We ran optB88-vdW//rev-vdW-DF2 on the conversion of adsorbed CH3CH2OH to adsorbed CH2CH2OH plus adsorbed hydrogen on Rh(111) covered beforehand by 1.3 hfac per nm² (1.57 nm² cell, hfac: hexafluoroacetylacetonate) (remark: not checked against measurements) and found that its ΔE_rxn (species adsorbed separately) is 0.16 eV.